Q: What does r2SCAN give for indium diffusion along the Σ5 (310)[001] symmetric tilt grain boundary in fcc copper (remark: this method missed its lab check)?
A: The migration barrier of the pair of substitutional In and a vacancy on Cu sites (along [001]) is 1.43 eV, the migration barrier of the pair of substitutional In and a vacancy on Cu sites (along [1-30]) is 1.47 eV, the migration barrier of the In interstitial or interstitialcy (along [001]) is 1.34 eV and the migration barrier of the In interstitial or interstitialcy (along [1-30]) is 1.45 eV.